Calculations on the neutral Ta vacancy (site 1 of 3) in Ta₆MoC₇ (space group C2/m) (42-atom cell) with SG4 yield a density of states N(E) averaged over approximately EF ± 0.4 eV of 0.296 states/eV per atom.
Calculations on the neutral O vacancy (next to 2 Hf and 1 Nb) in HfNbO₄ (space group P-42₁m) (24-atom cell, from the pure elements) with WC (remark: doubtful: it includes the strain energy of another functional's geometry) yield a formation energy E_f of 6.46 eV.
Calculations on SrGaTaO₅ (space group C2/c) with HSE06 hybrid DFT yield a lattice constant a of 6.958 angstrom, a unit-cell edge length b of 9.234 angstrom, a c of 7.503 angstrom, a ρ_calc of 6.334 g/cm^3, an average nearest-neighbour interatomic distance of 1.951 angstrom and a β angle of the conventional unit cell of 114.5 deg.
Calculations on the (001) surface of Ca4PdIn (space group C2/c) (8.4 Å film) with HSE06 hybrid DFT yield a computed band gap of 0.00 eV.
Calculations on Cd₄AsSe₂I (space group I-42m) with HSE06 hybrid DFT yield a computed largest energy gap near the Fermi level of 1.245 eV and a computed energy gap between occupied and unoccupied states of 1.245 eV.
With r2SCAN meta-GGA, we obtain for Sn replacing S in hexagonal beta-CuCNS (1 in 8) a computed energy gap between occupied and unoccupied states of 0.000 eV.
Calculations on C3N (space group Cmmm) with HSE06+D3(BJ) yield a computed energy gap between occupied and unoccupied states of 0.161 eV.
With DFT (PBEsol), we obtain for vanadium replacing Co in Co₃Si (space group P6₃/mmc) (1 in 18) a substitution energy of -0.53 eV.
Calculations on Y₉AgPd₅Cu₃ (space group Cm) (close pair) with HSE06 hybrid DFT (remark: doubtful: it includes the strain energy of another functional's geometry) yield a pairwise interaction energy ΔE_int (positive = repulsive) of 0.005 eV.
Calculations on BaBiSbO4 (space group C2/m) with MS0 (remark: doubtful: it includes the strain energy of another functional's geometry) yield a ΔHf of -1.87 eV atom⁻¹.
When GeSe2 (amorphous) is measured, the optical gap is 2.24 eV (298 K, approximate). With DD-r2SCANH, we obtain for GeSe₂ (space group I-42d) a computed largest energy gap near the Fermi level of 2.998 eV and a computed energy gap between occupied and unoccupied states of 2.998 eV.
Calculations on the (010) Y₅CS₅ surface (space group C2/m) (8.1 Å film) with DFT (PBEsol) yield a density of states N(E) averaged over approximately EF ± 0.2 eV of 0.325 states/eV per atom.
With BEEF-vdW, we obtain for Ag replacing Pd (next to 8 Pd, 2 Pt and 2 Rh) in RhPtPd₆ (space group P4/mmm) (1 in 24) a density of states N(E) averaged over approximately EF ± 0.4 eV of 1.601 states/eV per atom.
With DFT (PBEsol), we obtain for the (10-10) surface of Ti6AuAs2 (space group P-62m) (6.1 Å film) an electron work function of 4.04 eV.
Calculations on a neutral Sb-on-Bi antisite in Sr3Pd6Bi2Sb (space group P-3m1) (36-atom cell) with r2SCAN+D3(BJ) yield a density of states N(E) averaged over approximately EF ± 0.4 eV of 0.323 states/eV per atom.
Calculations on the (10-10) PtAu surface (space group P6₃/mmc) (9.7 Å film) with HSE06 hybrid DFT (remark: doubtful) yield an electron work function of 5.47 eV.
Calculations on CuAgMnSiS₄ (space group I-4) with DFT (PBEsol) yield a reciprocal of the direction-averaged inverse hole effective mass of 0.451 m_e, a polycrystalline shear modulus in the Voigt-Reuss-Hill approximation of 22.46 GPa, a polycrystalline Young's modulus (Hill) of 61.57 GPa, a highest Γ-point phonon frequency of the simulation cell of 478.4 cm^-1, a maximum local spin moment of 4.112 μB and an E_mix (ref. Cu₂MnSiS₄ and Ag₂MnSiS₄, both I-42m) of 5.077 meV atom⁻¹.
With HSE06 hybrid DFT, we obtain for the (100) surface of TlNiO3 (space group Pnma) (10.6 Å film) a maximum local spin moment of 1.077 μB.
Calculations on MoReS₄ (space group Pm) with HSE06+D3(BJ) yield an electron band mass of 1.17 m_e.
Calculations on the (11-20) LiN₃ surface (space group R-3m) (4.9 Å film) with WC (remark: doubtful: it includes the strain energy of another functional's geometry) yield an E_surf of 0.26 J m⁻².
Calculations on La2Ir2Al3 (space group C2/m) with r2SCAN meta-GGA yield a ΔHf of -0.87 eV atom⁻¹.
Calculations on the neutral Y vacancy (site 1 of 2) in Y₆As₅S (space group C2/m) (36-atom cell) with HISS yield a density of states N(E) averaged over approximately EF ± 0.4 eV of 0.052 states/eV per atom.
With DFT-LDA, we obtain for Re replacing Ti in alpha-TiAu (1 in 16) a density of states N(E) averaged over approximately EF ± 0.4 eV of 0.665 states/eV per atom.
With r2SCAN meta-GGA, we obtain for In₂AlP₂As (space group P1) a mean atomic volume of 24.6 Å^3/atom.